Simulation summary

We ran PBEsol ΔSCF on r2SCAN geometries on oxygen-site sulfur adjacent to a fluorine interstitial in monoclinic HfO2 (charge +1, on the O site with 3 Hf at 2.04 to 2.14 Å, atom: S with 1 O at 1.72 Å and 5 Hf at 2.39 to 3.10 Å, part of the defect) (remark: such values missed their lab check, which had only other elements) and found that its S 2p XPS chemical shift vs. S on the O site (q = 0) is 2.15 eV.
We ran r2SCAN ΔSCF on sulfur-site oxygen adjacent to a molybdenum vacancy defect in molybdenite (MoS2) in P63/mmc (2H polytype, at the measured lattice, charge -2, atom: S with 1 S at 2.04 Å and 2 Mo at 2.40 to 2.42 Å, 1.7 Å from the defect) (remark: such values missed their lab check, which had only other elements) and found that its change in sulfur 2p binding energy from its perfect-crystal value is 0.40 eV, its initial-state S 2p binding-energy shift with respect to the pristine crystal is 0.34 eV and its screening contribution to the S 2p binding-energy shift with respect to the pristine crystal is 0.06 eV.
When a tungsten vacancy defect in 2H-WS2 in P63/mmc (2H polytype, at the measured lattice, charge 0, atom: S with 2 W at 2.34 to 2.39 Å, 2.4 Å from the defect) is calculated with r2SCAN ΔSCF (remark: such values missed their lab check, which had only other elements; less sure, as charge may have moved towards the hole), the change in sulfur 2p binding energy from its perfect-crystal value is -1.14 eV and the screening contribution to the S 2p binding-energy shift with respect to the pristine crystal is -0.39 eV.
When oxygen-site sulfur adjacent to oxygen-site sulfur in α-quartz SiO2 in P3221 (charge +2, atom: S with 1 S at 2.13 Å and 2 Si at 2.21 to 2.32 Å, part of the defect) is calculated with r2SCAN ΔSCF (remark: such values missed their lab check, which had only other elements; less sure, as charge may have moved towards the hole), the S 2p XPS chemical shift vs. S on the O site (q = 0) is 4.15 eV and the core-hole screening contribution to the S 2p binding-energy shift with respect to substitutional S_O with charge 0 is -0.63 eV.